Calculated properties

C1 Si1 (P63mc) was studied in DFT-r2SCAN, where its maximum n³r equals 5.13 pm/V.

Al2 Cu2 S1 Se3 (C2) was studied in DFT-r2SCAN, where its maximum n³r equals 13.8 pm/V and its largest electro-optic n³r normalised to the permittivity along the field equals 1.57 pm/V.